At the r2SCAN level, GdTe2 (P4/nmm) shows a heat of formation of -1.4 eV per atom.
According to r2SCAN, Ca₂GeSn₅ (P4/mmm) has a heat of formation of -0.3 eV per atom.
According to PBE, Th9CN2 (I4/mmm) has a heat of formation of -0.5 eV per atom.
Experimentally, CsH (Fm-3m) has a formation enthalpy of -55 kJ/mol, or -0.285 eV/atom. At the r2SCAN level, CsH (I4₁/amd) shows a heat of formation of -0.1 eV per atom.